{"formula": "β-Ga2O3", "case": "nearest-neighbor Zr_{Ga}–Be_{Ga} pair, charge +1, spin 1/2, on the Ga site with 4 O at a mean 1.84 Å and the Ga site with 6 O at a mean 2.00 Å, about C1 symmetry, nucleus: Ga with 6 O at 1.91 to 2.11 Å, 2.11 Å from the atom with the most spin", "xc": "r2SCAN on HSE06 geometries", "remark": "the isotropic part lacks core polarization; in a test radical the isotropic part was over 25% off the all-electron value", "isotropic ⁶⁹Ga hyperfine coupling a [MHz]": -46.3, "axial ⁶⁹Ga hyperfine coupling b (A∥ = a + 2b) [MHz]": -1.11}
{"formula": "wurtzite GaN", "sg": "P63mc", "case": "Fe on Ga's site next to interstitial F, charge -1, spin 5/2, about Cs symmetry, nucleus: Ga with 4 N at 1.90 to 1.96 Å, 3.2 Å from the atom with the most spin, mean of 2 alike", "xc": "PBEsol on HSE06 geometries", "remark": "the isotropic part lacks core polarization", "isotropic ⁶⁹Ga hyperfine coupling a [MHz]": 7.69, "axial ⁶⁹Ga hyperfine coupling b (A∥ = a + 2b) [MHz]": 0.98}
{"formula": "GaAs", "case": "point defect Au_{Ga}, charge +1, spin 3/2, about C3v symmetry, nucleus: Ga with 4 As at 2.45 to 2.47 Å, 4.04 Å from the atom with the most spin, mean of 3 alike", "xc": "PBEsol on HSE06 geometries", "remark": "the ground state is unsure; not a gapped ground state in this method; the isotropic part lacks core polarization", "isotropic ⁶⁹Ga hyperfine coupling a [MHz]": -1.04, "axial ⁶⁹Ga hyperfine coupling b (A∥ = a + 2b) [MHz]": 1.64}